DFT results

Formula	System	Theory	Shortest bond from adsorbate N to surface Ir [Å]	Longest N-H bond length within the adsorbate [Å]	N-N bond length within the adsorbate [Å]
N2H4 adsorbate on Ir(111) with a preadsorbed Me-amd density of 2.5 nm⁻²	1.61 nm² cell, Me-amd: N,N'-dimethylacetamidinate	rev-vdW-DF2	2.13	1.04	1.46